Q: What does DFT (PBEsol) give for a (11-20)-oriented surface of rhombohedral InAuSb2 (space group No. 160) (4.5 Å film) (remark: doubtful)?
A: The average DOS within approximately ±0.2 eV of the Fermi level is 0.385 states/eV per atom.

Q: What does DFT (r2SCAN) give for a (110)-oriented surface of cubic Li2AgIn (space group No. 216) (9.2 Å film) (remark: doubtful: it includes the strain energy of another functional's geometry)?
A: The specific surface energy is 0.81 J m-2.

Task: estimate the rSCAN result for the neutral Pt vacancy (VPt) in cubic Laves phase NaPt2 (24-atom cell) (remark: doubtful).
Answer: average DOS within approximately ±0.4 eV of the Fermi level 0.410 states/eV per atom

Q: What does SevenNet-l3i5 (machine-learned potential) give for rhombohedral FePd (space group No. 166)?
A: The elastic stiffness coefficient c44 is 39.59 GPa.